Computed values

The (11-20) surface plane of LaAuZnAs2 [P3m1] (thickness t = 6.5 Å) was studied in r2SCAN, where its surface energy equals 0.72 J/m2.
Neutral antisite Sn on the Si sublattice in SiSn [Fmmm] (supercell of 48 atoms) was studied in HSE06, where its density of states within about 0.4 eV of the Fermi level equals 0.051 states/eV per atom.
Within HSE06, V2MoO6 [P4_2/mnm] (remark: doubtful: it includes the strain energy of another functional's geometry) is found to have a formation energy of -2.14 eV/atom.
A substitutional Cl impurity at the Se site in manganese selenide [P4/nmm] (1/16 substitution) was studied in HSE06 (remark: doubtful), where its net spin moment of the cell equals 0.000 μB and its largest spin moment on one atom equals 4.345 μB.
Within HISS, dihafnium silicide [I4/mcm] is found to have a calculated band gap of 0.00 eV.
Ni3Fe [P4/mmm] was studied in HSE12s, where its density of states within about 0.2 eV of the Fermi level equals 0.402 states/eV per atom, its spin polarisation near the Fermi level equals -50.19 % and its largest spin moment on one atom equals 3.443 μB. Measurements on Fe0.25Ni0.75 (Pm-3m) find an ordered moment of 3.1 μB (single crystal, for Fe, 300 K, atomically ordered, neutron scattering).
Within r2SCAN, Sn2SSe2Te [Imm2] is found to have an elastic Debye temperature of 209.5 K.
VFe2S4 [Pm] was studied in LDA (remark: doubtful: it includes the strain energy of another functional's geometry), where its formation energy equals -0.83 eV/atom.
Pb substituting for Al (site 3 of 4) in In3Al4P6As [Cm] (1 in 12) was studied in LDA (remark: doubtful: it includes the strain energy of another functional's geometry), where its substitution energy equals 2.19 eV.
Within GFN1-xTB (tight binding), a neutral missing Cu atom in a sheet of copper iodide (supercell of 36 atoms) is found to have a calculated widest gap near the Fermi level of 4.147 eV and a calculated gap between filled and empty levels of 0.000 eV.
Within r2SCAN, the (001) surface of NbNiB2 [Pnma] (12.2 Å film) is found to have a density of states within about 0.2 eV of the Fermi level of 0.503 states/eV per atom.
A (0001) surface slab of CrAl3 (~9 Å thick, outermost Al replaced by Ga) was studied in PBEsol+DMFT, where its largest lasting moment of a d shell in the paramagnet equals 3.205 μB and its largest instantaneous moment of a d shell equals 3.506 μB.
A substitutional Au impurity at the Pd site in MgPd2Ag [P4/mmm] (1/16 substitution) was studied in PBEsol (remark: doubtful: the average over energy may be far from the value at the Fermi level itself, and can even change the other way), where its density of states within about 0.4 eV of the Fermi level equals 0.353 states/eV per atom.
A neutral missing Ge atom (next to 4 S, 1 Se and 1 Te) in Ge5S2Se2Te [Cm] (30-atom simulation cell, with respect to the elemental phases) was studied in BLYP (remark: doubtful: it includes the strain energy of another functional's geometry), where its formation energy equals -0.15 eV.
Within PET-OMat-S (machine-learned potential), Mg2LaCd3 [Amm2] is found to have a formation energy of -0.18 eV/atom.
Mg2Ni3P [P6_3/mmc] was studied in r2SCAN, where its lattice constant a equals 4.912 Å, its lattice constant c equals 7.224 Å, its density equals 5.625 g/cm³, its mean distance to the nearest neighbour equals 2.418 Å and its shortest distance between two atoms equals 2.300 Å.